## SiClF3 in R3m
r2SCAN results
E$_{f}$: -2.88 eV per atom

## InLiK$_{2}$Sb$_{2}$ in Ibam
PBE results
E$_{f}$: -0.51 eV per atom

## Mg$_{5}$S$_{3}$Cl$_{4}$ in C2/m
r2SCAN results
E$_{f}$: -1.89 eV per atom

## BAsO4 in I-42m
r2SCAN+rVV10 results
E$_{f}$: -1.68 eV per atom